Calculated properties

r2SCAN with semicore states run on amorphous In-Ga-Zn-O (In:Ga:Zn = 2:2:1), In atom (bonded to 5 O at 2.00 to 2.22 Å), pristine structure from quench run 1 (remark: such values missed their lab check, which had only other elements; a learned potential made the glass) finished: ¹¹⁵In quadrupole coupling C_Q (eQV_zz/h) = 257 MHz
r2SCAN meta-GGA run on AlPt (space group P2_13), freestanding 0.69-nm-thick (110)-oriented thin film, 12-layer slab, Al-terminated on both sides, surface layer 0.65 Å above the next Al/Pt layer before relaxation (remark: not checked against measurements) finished: energy per atom relative to the bulk crystal at 0 K = 0.497 eV atom⁻¹, excess energy normalized by the nominal surface area at 0 K = 1.89 J m-2
RPBE on r2SCAN geometries run on MoSi2 (space group I4/mmm), Ge migration by the interstitial mechanism (remark: not checked against measurements; a lower, disordered structure isn't counted) finished: migration barrier within the (001) plane = 0.80 eV, migration energy for three-dimensional diffusion = 2.62 eV
B2GP-PLYP-D3(BJ)//ωB97X-D3(BJ) run on gaseous RhF2(OH)⁺, doublet, cation of: difluoro(hydroxo)rhodium (remark: a ground state's spin is unsure) finished: quartet-state electronic energy with respect to the doublet state = 0.66 eV
r2SCAN meta-GGA run on low-density amorphous InGaZnO4 (4.75 g/cm³), hydroxyl's O at interstitial H (charge -1; with two electrons trapped on metals) (remark: such values missed their lab check; a learned potential made the glass; some sites may ionize in a larger cell; some sites include a lasting rearrangement of the glass; most sites are probably less stable than at charge +1) finished: size of the quadrupole coupling C_Q of ¹⁷O (mean over the 5 sites where it's bonded to 1 In, 1 Ga and 1 Zn) = 6.46 MHz, 6-site mean of the magnitude of C_Q = eQV_zz/h for O-17 bound to 1 In and 1 Zn = 6.15 MHz, 3-site mean of the magnitude of C_Q = eQV_zz/h for O-17 bound to 1 In and 2 Zn = 6.36 MHz
r2SCAN meta-GGA run on monoclinic hafnia (space group P2_1/c), Zr–vacancy defect pair (Zr(Hf)–Va(O)), O site with Hf coordination number 3 and average bond distance 2.08 Å, supercell moment 1 μB for charge +1, 0 μB for charge 0, metastable atomic arrangement for charge 0 (remark: the host also self-traps holes; such barriers missed their lab check, and real ones can be far lower) finished: height of the crossing point above the initial-state minimum in the configuration coordinate diagram, hole capture at q = 0 = 1.54 eV, non-radiative hole-capture barrier by Marcus theory, starting from charge state 0 = 1.58 eV
LAK on r2SCAN geometries run on amorphous In-Ga-Zn-O (In:Ga:Zn = 1:2:1), O atom (bonded to 1 In, 2 Ga and 1 Zn; to 1 In and 2 Ga without the defect; 3.80 Å from the defect) at an O vacancy holding two H (charge +2; as one H on metal and a hydroxyl; the missing O was bonded to 1 In, 2 Ga and 1 Zn; nearest metals Zn at 1.8 Å, In at 2.0 Å, Ga at 2.4 Å, Ga at 2.8 Å and Ga at 3.2 Å) (remark: such values missed their lab check; a learned potential made the glass; includes a lasting rearrangement of the glass) finished: NQCC C_Q for ¹⁷O = 4.02 MHz
RPBE on rescaled rev-vdW-DF2 geometries run on Hf substituting for one Al atom at a depth of 2.5 Å in Al/Sc-terminated Al3Sc(111) (remark: the same calculation in rev-vdW-DF2 missed its lab check on pure metals) finished: substitutional energy of Hf at the Al site (μ_Hf and μ_Al from the pure solids) = 0.98 eV, energy of segregation from the corresponding site 4.9 Å deep to this site (negative if favorable) = -0.14 eV
DFT (PBEsol) run on a (100) superlattice of rutile TiO2 and ZrO2, 3 and 3 cation planes in turn, stress-free, space group P2, the ideal rutile cell's axes (remark: not checked against measurements; the cell is polar, so this may be a frozen ferroelectric's response; undoped rutile TiO2 comes out much too soft) finished: ionic polarization P_ion (nominal charges) = 23.2 μC/cm²
r2SCAN + Boltzmann transport with a constant relaxation time run on KZrS2 (space group R-3m), r2SCAN structure (remark: this method missed its lab check on Hall coefficients for a constant mean free path; the lattice has imaginary phonons at 295 K in one or more functionals; so anisotropic that a polycrystal's value can lie far from the mean) finished: normal Hall coefficient at 295 K (low field along a, negative for n-type conduction) = -4.21 ×10⁻¹⁰ m³/C, ordinary Hall coefficient R0 in the low-field limit (T = 295 K, H ∥ c, negative for electrons) = -2.94 ×10⁻¹⁰ m³/C, 295 K ordinary Hall coeff. (low field, avg. over directions, − for electrons, + for holes) = -3.79 ×10⁻¹⁰ m³/C
TASK run on interstitial hydrogen near the interface between amorphous Al2O3 and the underlying amorphous InGaZn4O7, site in a-InGaZn4O7 at 1.2 Å from interface no. 1, bound to 1 O in the +1 state and to 1 In in the -1 state (remark: one site in one model; its depth differs with its charge; the same calculation in HSE06 missed its lab check) finished: effective electron correlation energy, U_eff, of the defect in charge state 0 = -3.62 eV
rev-vdW-DF2 on r2SCAN+rVV10 geometries run on non-crystalline SiCN hydrogenated to 39 at.% H (cell formula Si36N22C28H54), reaction Si-CH3 + HF → Si-F + CH4 of one molecule with one Si-CH3 bond, single typical site: bond length 1.87 Å, Si under attack with 1 H and 3 C neighbors, departing C with 3 H and 1 Si neighbors at 105°, 113° and 114° to the bond (remark: not checked against measurements; the glass is a bond-switching model) finished: energy of the pre-reaction complex relative to the gas-phase molecule and the bare glass = -0.55 eV
rev-vdW-DF2 run on CNH adsorbed on the Si-terminated NiSi2(111) surface (remark: this method missed its lab check) finished: ΔEf (vs. CH4(g), NH3(g), H2(g)) = 2.61 eV
B2GP-PLYP-D3(BJ)//ωB97X-D3(BJ) run on gas-phase dissociative ionization e⁻ + AlMe2(nPr) → AlMe(nPr) + CH3⁺ + 2 e⁻ (remark: not checked against measurements) finished: thermodynamic threshold (T = 0 K) = 13.24 eV
r2SCAN meta-GGA run on +2 charged peroxide defect (self-trapped holes) in amorphous indium gallium zinc oxide (In:Ga:Zn = 2:1:3), at most a few Å from an O site at E_VBM, starting coordination 3 × Zn (r = 1.89, 1.92, 1.96 Å) + 1 × In (r = 2.11 Å) (remark: a learned potential made the glass; not checked against measurements, and a related check on crystals missed; a single hole may be bound too weakly; one site in one model; the holes would rather be in the valence band) finished: correlation energy U = -0.22 eV
r2SCAN ΔSCF on r2SCAN+rVV10 geometries run on F–Si(100)(2×1) with one Si–F bond per dimer atom, surface Si atom (bonded to F and 2 Si, and to Cl of the adsorbate; 1.5 Å below the adsorbate-free surface's top heavy atom; one of 2 alike) beside reacted Cl2 (split into 2 × Cl (on Si)), at a coverage of 0.85/nm² (remark: other products may be lower) finished: Si 2p3/2 core ionization energy (relative to the vacuum level of the surface with no adsorbate, calibrated using one experimental peak) = 107.54 eV, Si 2p3/2 core-level shift with respect to the substrate line = 2.00 eV, Si 2p3/2 XPS shift due to initial-state effects, measured from the substrate's own peak = 1.29 eV, final-state (screening) contribution to the Si 2p3/2 binding energy shift from the substrate line = 0.71 eV